Compound; Case; Method; Bader charge q of the hafnium atom [e]; Total Bader charge on the ligands [e]; Δz of the Hf atom (positive outward) [angstrom]; Shortest bond distance from the Hf atom to the surface [angstrom]; Remaining surface coordination of the Hf atom, ligands excluded
HfF4(100) with an extra HfF4 formula unit; added Hf atom (originally bonded to 6 F) carrying 2 acac (the surface has 2 F fewer), surface unit cell of 1.52 nm²; r²SCAN+rVV10; 2.83; -1.14; 0.40; 2.06; 3